When Ca5YMg4 (Pmmm, #47) is calculated with r2SCAN, the distance between the nearest calcium and magnesium atoms is 3.41 Å and the minimum Y–Y interatomic distance is 3.64 Å. We ran r2SCAN on PdAuF6 (P-1, #2) and found that its number of electrons in occupied 4d states per Pd atom is 7.6, its normalized first moment of the occupied Pd 4d projected density of states about the VBM is -3.93 eV, its number of electrons in occupied 5d states per Au atom is 9.1, its normalized first moment of the occupied Au 5d projected density of states about the VBM is -2.35 eV, its number of electrons in occupied 2p states per F atom is 5.5 and its normalized first moment of the occupied F 2p projected density of states about the VBM is -3.83 eV. We ran r2SCAN on La3Ga (P21/m, #11) and found that its bandwidth of hyperbolic dispersion is 0.00 eV and its average imaginary part of the interband relative permittivity (800–2500 nm) is 53. When CaNiGe2O6 (C2/c) is calculated with r²SCAN+U, the principal component of the electric field gradient at the calcium site is 3.02 ×10²¹ V/m², the electric field gradient asymmetry η at the calcium nucleus is 0.66, the unsigned quadrupole coupling constant (QCC) of Ca is 2.98 MHz, the Ca NQR frequency ν_NQR (highest line) is 0.608 MHz, the principal component of the electric field gradient at the nickel site is -0.71 ×10²¹ V/m² and the electric field gradient asymmetry η at the nickel nucleus is 0.29. We ran r2SCAN on SrLaMg4 (F-43m, #216) and found that its ħω_p is 2.95 eV, its √⟨v_F²⟩ is 4.01 ×10⁵ m/s and its bulk resistivity × electron mean free path is 23.6 ×10⁻¹⁶ Ω m². We ran r2SCAN on Ta5GaB2 (I4/mcm, #140) and found that its shear modulus μ is 156 GPa, its Young modulus is 384 GPa, its Poisson coefficient is 0.23, its ρ is 14.5 g/cm³, its bulk modulus (K) is 236 GPa and its universal anisotropy index A^U is 0.06. When Ca3O2(AsO4) (Cmc21, #36) is calculated with r2SCAN, the m_e*[001] is 1.1 m0, the electron effective mass along a is 40 m0 and the electron effective mass m_e* along the b direction is 49 m0. We ran r2SCAN on NiRu5Al6 (Immm, #71) and found that its average imaginary part of the interband relative permittivity (800–2500 nm) is 17. We ran r2SCAN on Y2NiSn4 (Amm2, #38) and found that its B_0 is 73 GPa. We ran r2SCAN on MnCu3Au12 (P4/mmm) and found that its N(E_F) is 0.30 per eV per atom. We ran r2SCAN on the 237Np Mössbauer parameters of CsPbNpCl6 (Imma, #74) and found that its Np IS vs. NpAl2 is 30 mm/s. We ran r2SCAN on RhAs4 (P21/c, #14) and found that its average imaginary part of the interband relative permittivity (800–2500 nm) is 16. When Li3ScCd4 (P4/mmm, #123) is calculated with r2SCAN, the imaginary dielectric function ε_2 (interband only) at 0.5 eV is 84, the imaginary dielectric function ε_2 (interband only) at 0.75 eV is 35, the imaginary dielectric function ε_2 (interband only) at 1 eV is 24, the imaginary dielectric function ε_2 (interband only) at 1.25 eV is 21, the imaginary dielectric function ε_2 (interband only) at 1.5 eV is 15 and the imaginary dielectric function ε_2 (interband only) at 2 eV is 13. When Pd2PtGa (P4/mbm, #127) is calculated with r2SCAN, the N(E_F) is 0.63 per eV per atom. We ran r²SCAN+rVV10 shifted to the HSE06 gap on H9Si3N (P-1, #2) and found that its long-wavelength refractive index is 1.65, its ε_inf is 2.71, its refractive index at a wavelength of 589 nm is 1.67, its zero-frequency electronic birefringence Δn(0) is 0.026, its birefringence Δn at 589 nm is 0.027 and its Abbe's number is 42. When BaSrMg2In2 (P-3m1, #164) is calculated with r2SCAN, the volume is 33 Å^3/atom. When La2AgS4 (P21/c, #14) is calculated with r2SCAN, the hole effective mass at 3° from the c* axis is 2.0 m0, the hole effective mass along [010] is 2.2 m0 and the hole effective mass at 3° from the a axis is 2.4 m0. We ran r2SCAN on UP2O8I (C2/m, #12) and found that its density-of-states mass of conduction electrons is 6.3 m0, its effective conduction band density of states (300 K) is 4e+20 cm^-3, its CB1–CB2 separation within the CBM spin channel is 0.05 eV, its m_h is 5.8 m0, its hole DOS mass m_dh is 6.6 m0 and its effective valence band density of states (300 K) is 4.2e+20 cm^-3. When HfTa2B6 (P6/mmm, #191) is calculated with r2SCAN, the PDOS(E_F) of hafnium 5d orbitals per eV per atom of Hf is 0.31, the PDOS(E_F) of tantalum 5d orbitals per eV per atom of Ta is 0.59 and the PDOS(E_F) of boron 2p orbitals per eV per atom of B is 0.093. We ran r2SCAN on AgCd2(PO4)2 (P-1) and found that its average Bader volume of Ag is 17.7 Å3, its average Bader volume of Cd is 15.6 Å3, its average Bader volume of P is 2.8 Å3 and its average Bader volume of O is 14.8 Å3. When SrCd2As2 (P-3m1) is calculated with r²SCAN+rVV10, the number of electrons in occupied 4d states per Cd atom is 10, the normalized first moment of the occupied Cd 4d projected density of states about the VBM is -8.89 eV, the number of electrons in occupied 4s states per As atom is 1.8, the normalized first moment of the occupied As 4s projected density of states about the VBM is -10.64 eV, the number of electrons in occupied 4p states per As atom is 4.8 and the normalized first moment of the occupied As 4p projected density of states about the VBM is -2.32 eV. We ran r2SCAN on Sc6Zn5In (Immm, #71) and found that its ħω_p is 3.32 eV, its √⟨v_F²⟩ is 3.32 ×10⁵ m/s, its bulk resistivity × electron mean free path is 16.1 ×10⁻¹⁶ Ω m², its lowest Drude plasma frequency is 3.13 eV, its Drude plasma energy (maximum over directions) is 3.47 eV and its best-axis ρλ is 14.9 ×10⁻¹⁶ Ω m². When ZnGaAl2 (P4/mmm) is calculated with r2SCAN, the second-order elastic constant C11 is 117 GPa, the second-order elastic constant C12 is 69.9 GPa, the second-order elastic constant C13 is 58.7 GPa, the second-order elastic constant C33 is 128 GPa, the second-order elastic constant C44 is 21.5 GPa and the second-order elastic constant C66 is 24.3 GPa. We ran r2SCAN on Ca2Zn12Ga5 (R-3m, #166) and found that its imaginary dielectric function ε_2 (interband only) at 3 eV is 14 and its imaginary dielectric function ε_2 (interband only) at 5 eV is 3.5. We ran r²SCAN+U+rVV10 on NiTc2O8 (P-3m1, #164) and found that its basal-plane hole effective mass is 4.8 m0 and its c-axis hole mass m_h,c is 6.6 m0. When CaZn2IrO6 (C2/c, #15) is calculated with r²SCAN shifted to the HSE06 gap, the calculated offset of the absorption onset above the band gap is 0.27 eV, the energy at which direct absorption first reaches 10 per micrometre is 2.12 eV, the direct absorption coefficient at 589 nm is 8.2 per μm and the ideal PCE at 0.5 μm absorber thickness (direct transitions only) is 20.1 %. When velikite (Cu2HgSnS4) is calculated with r2SCAN, the imaginary dielectric function ε_2 (interband only) at 3 eV is 3.5 and the imaginary dielectric function ε_2 (interband only) at 5 eV is 6.8. We ran r2SCAN on La2RuInC (P4/mmm) and found that its lightness (L*) is 80, its a* coordinate in CIELAB color space is 2, its b* (CIELAB color) is 4 and its CIELAB chroma is 5. When Mg5Al2Sb6 (Pbam, #55) is calculated with r²SCAN+rVV10, the second-order elastic constant C11 is 69.0 GPa, the second-order elastic constant C12 is 36.8 GPa, the second-order elastic constant C13 is 21.3 GPa, the second-order elastic constant C22 is 78.3 GPa, the second-order elastic constant C23 is 32.3 GPa and the second-order elastic constant C33 is 93.3 GPa. When TiMo5Si2 (P-4m2) is calculated with r2SCAN, the bare intraband plasma frequency ħω_p is 4.48 eV, the minimum principal-axis bare plasma energy ħω_p,min is 4.01 eV, the lowest plasmon energy is 21.67 eV, the solar absorptance of an opaque sample is 39 %, the daylight transmittance of a 10 nm film is 12 % and the bandwidth of hyperbolic dispersion is 0.00 eV. We ran r2SCAN on Ti2CrMnIr2Al2 (P-4m2, #115) and found that its average Bader volume of Ti is 9.1 Å3, its average Bader volume of Cr is 12.8 Å3, its average Bader volume of Mn is 14.0 Å3, its average Bader volume of Ir is 26.9 Å3 and its average Bader volume of Al is 6.0 Å3. When MgZr3Mn2 (P4/mmm, #123) is calculated with r2SCAN, the imaginary dielectric function ε_2 (interband only) at 3 eV is 11 and the imaginary dielectric function ε_2 (interband only) at 5 eV is 7.2.